Computed values

Calculations on monoclinic CsKLaBiS4 (No. 10) (in the unit cell of CsKLaBiSe4) with PBEsol (remark: doubtful) yield a hole mass (harmonic mean over directions) of 0.861 m_e.
Calculations on monoclinic GaAl4BP6 (No. 8) (uniaxial strain ε = +2% along [010]) with r2SCAN yield a hole mass (harmonic mean over directions) of 0.397 m_e, an energy relative to the unstrained cell of 3.363 meV/atom and a uniaxial stress, positive in tension of 2.834 GPa.
With r2SCAN, we obtain for double perovskite tricalcium tungstate (remark: doubtful) a hole mass (harmonic mean over directions) of 4.002 m_e.
With PBEsol, we obtain for monoclinic ordered Cu3VS2Te0.5Se1.5 (No. 8) ((001) plane strained biaxially by -0.5%) a hole mass (harmonic mean over directions) of 0.524 m_e, an energy relative to the unstrained cell of 0.295 meV/atom and a mean in-plane stress, positive in tension of -0.382 GPa.